Simulation summary

When NH3 on CH2CHCH2-precovered Ir(211) (1.8 CH2CHCH2/nm²) (cell cross-section 1.09 nm^2) is calculated with rev-vdW-DF2, the adsorbate net charge from Bader charge analysis is 0.20 e, the ΔΦ_ads is -0.38 eV and the highest unscaled harmonic adsorbate frequency ω_max is 3443 1/cm.
When the reaction Ni(acac)2* → Ni(CH3C(O)CHC(CH2)O)(acac)* + H* on Ni/Si-terminated NiSi(111) precovered with 1.3 acac per nm² (1.54 nm² cell, acac: acetylacetonate) is calculated with rev-vdW-DF2, the stretched C-H bond length in the TS geometry (bond breaking) is 1.99 Å, the imaginary frequency of the transition state (magnitude, rigid slab) is 388 1/cm, the Q_ads^TS (Bader, net) is -3.12 e and the ZPE correction to the forward barrier is -0.18 eV.
We ran DD-r2SCAN on the point defect W_i in monoclinic hafnium oxide (P21/c, monoclinic) (total magnetic moment 0 μB for q = +2 and 1 μB for q = +1) (remark: a lower electronic state was found; such barriers missed their lab check, and real ones can be far lower) and found that its classical thermal barrier for electron capture from the 1D configuration-coordinate model, starting charge state +2 is 0.32 eV and its Marcus barrier for conduction-band electron capture by the +2 charge state is 0.15 eV.
When the reaction Ta(NH2)(Cp)* + H* → Ta(NH2)* + CpH* on N-terminated ε-TaN(10-11) is calculated with rev-vdW-DF2 (remark: this method puts whole depositions too far uphill), the reaction energy with each species adsorbed separately is 1.35 eV.
We ran RPBE on Zn at the coincidence-site interface joining W(001) to TiN(001) (0.80 nm² of interface per solute atom, surface cell ratio 8:9, relative rotation 45°, residual TiN strain -0.2% / -0.2%) (remark: the same calculation in r2SCAN missed its lab check; an idealized interface, with no sites tried inside the TiN) and found that its Rice-Wang strengthening energy per solute atom (positive = strengthening, negative = embrittling), solute remaining on the W surface is -1.05 eV.
We ran DD-r2SCAN on In on Ga's site next to interstitial N in wurtzite GaN (P63mc) (net spin 1 μB at charge +2 and 2 μB at charge +1) (remark: the pair isn't bound at some charges; such values missed their lab check) and found that its 0 K emission peak width (FWHM) for capture of a CBM electron by the +2 charge state is 0.52 eV.
When Sn substituting for Al at the Σ3 (112)[1-10] symmetric tilt grain boundary in CsCl-type IrAl (one solute atom per 0.88 nm²) is calculated with RPBE (remark: not checked against measurements), the impurity segregation energy at the most favourable site with respect to a substitutional lattice site in bulk IrAl (negative = exothermic) is -0.94 eV.
We ran r2SCAN+rVV10 on initially bare Rh(100), after adsorbing 10.5 S per nm² (1.15 nm² cell) (remark: a rebuilt layer, which a real surface needn't reach; its electronic state is in doubt; r2SCAN+rVV10's magnetism here may be an artefact) and found that its total number of ruptured back bonds in the cell is 12.
We ran HSE06-D3(BJ)//r2SCAN+rVV10 on the etch reaction PbF2(s) + 2 H(Me2amd)(g) → Pb(Me2amd)2(g) + 2 HF(g) (Me2amd = N,N'-dimethylacetamidinate) of PbF2 (bulk) (Fm-3m) (remark: only r2SCAN+rVV10 has a lab check's verdict) and found that its energy of the overall reaction per atom removed is 2.84 eV.
We ran RPBE on a regular Al-O bond near the interface of Al2O3 on Si(001) (1.8 Å into the amorphous Al2O3 from interface 1, the upper (001) face of Si against Al2O3, total charge 0, reaction: Al-O + H2O → Al-OH + H-O) (remark: one path at one site in one model; an end point may not be fully relaxed; more than one step, with one saddle converged; the path dips below its start; not checked against measurements) and found that its activation energy of the forward reaction is 0.46 eV.
We ran r2SCAN+rVV10 on polar orthorhombic (Pca21) ZrO2 with Nd on 6.25% of the cation sites and compensating vacancies on 1.56% of the O sites ((111) film at 0% biaxial strain, one quasi-random Zr30Nd2O63 cell, lowest unconstrained path found for polarization reversal in 32 formula units) (remark: 4f levels left out) and found that its V‡ per cation site is 34.40 Å³ and its computed electronic band gap (at the transition state) is 4.01 eV.
When the band of the antisymmetric deformation of CH3 bonded to C (mixed with the scissor of CH2 bonded to two C; 3 modes per cell) at the reacting site after the step N-H* + Si(nPr)(OMe)3 → N-Si(nPr)(OMe)2* + MeOH on β-Si3N4(0001) with NH2 and NH coverages of 6.0 and 6.0 nm⁻² (supercell cross-section 1.5 nm²) is calculated with r2SCAN+rVV10 (remark: not checked against measurements; the product may have lower forms), the IR intensity per cell with the field normal to the surface is 4.9 km/mol.
When interstitial Ta in rhombohedral Bi2Te3 (R-3m) (with the pure elements as reservoirs) is calculated with r2SCAN+rVV10 with HSE06 band edges (remark: a lower state may be missing; not checked against measurements), the midgap formation energy is 1.49 eV and the favored charge state for the Fermi level at the gap center is 3 e.
We ran HISS on interstitial O in amorphous InGaZnO4 of low density (5.53 g/cm³) (at a site where it rests at charge 0 as a peroxide ion, with O bonded to Zn at 2.00 Å, In at 2.16 Å, and O bonded to Zn at 2.06 Å, Zn at 2.11 Å, In at 2.28 Å, Fermi level at the conduction band minimum, against ½O2) (remark: a learned potential made the glass; not checked against measurements, and a related check on crystals missed; a single hole may be bound too weakly; one site in one model) and found that its defect formation energy, q = -1 is -0.14 eV.
We ran r2SCAN+rVV10 on the reaction O-H* + AlCl3 → O-AlCl2* + HCl (first ligand exchange) on hydroxylated monoclinic ZrO2(-111), with 2.3 terminal OH, 2.3 bridging OH and 2.3 H2O per nm² (1.33 nm² cell) (remark: not checked against measurements) and found that its E_rxn at the preferred site among those considered (non-interacting reactants to non-interacting products) is -2.18 eV.
We ran rev-vdW-DF2 on the band of the O-H stretch of OH bonded to Ga (2 modes per cell) at the reacting site after the step O-H* + MoO2Cl2 → O-MoO2Cl* + HCl on GaAs(110), with one OH on each top Ga and one H on each top As (1.4 nm² cell) (remark: not checked against measurements; the product may have lower forms) and found that its IR intensity per cell with the field normal to the surface is 35 km/mol.